AcSbTe in P4/nmm, element: Sb
functional: r2SCAN meta-GGA
range of the isomer shifts of ¹²¹Sb's sites: 0.00 mm/s
quadrupole coupling of ¹²¹Sb: 23.02 mm/s